First-principles data

Task: estimate the rev-vdW-DF2//r2SCAN+rVV10 result for (benzene)(1,3-cyclohexadiene)ruthenium adsorbed on a full inhibitor layer of (dimethylamino)trimethylsilane (bound by SiMe3(NMe2) + H* → SiC3H9* + C2H7N; 2.8 per nm²), less one molecule per cell, on amorphous SiO₂ with 4.1 OH per 100 Å² of surface (A = 1.45 nm² per cell) (remark: not checked against measurements; one patch of a glass that a learned potential made; the slab has a lower form).
Answer: adsorption energy for molecular (undissociated) adsorption, negative if favourable -0.59 eV